Compound	System	Functional	Remark	Result
clean β-Si3N4(0001) surface	Ru atom (bonded to 7 C, and to N and Si of the surface) of intact adsorbed Ru(EtCp)2, surface coverage 0.67 nm⁻²	r2SCAN+rVV10	the surface is metastable, as it has a lower form; partly dissociated, with a bond stretched by over 18%	shortest bond length Ru-C 2.12 Å; longest bond length Ru-C 2.45 Å; bond length Ru-N (to the surface) 2.18 Å; bond length Ru-Si (to the surface) 2.36 Å; height above the adsorbate-free surface's top heavy atom 1.5 Å
clean (110) surface of tungsten	Ru atom (in C8H10O2Ru; bonded to 6 C, and to 2 W of the surface) of the adsorbed product of the step Ru(dmbd)(CO)3 → Ru(dmbd)(CO)2* + CO* (dmbd = 2,3-dimethylbutadiene), surface coverage 0.88 nm⁻²	r2SCAN+rVV10	the product may have lower forms	shortest bond length Ru-C 2.08 Å; longest bond length Ru-C 2.25 Å; shortest bond length Ru-W (to the surface) 2.51 Å; longest bond length Ru-W (to the surface) 2.72 Å; height above the adsorbate-free surface's top heavy atom 2.0 Å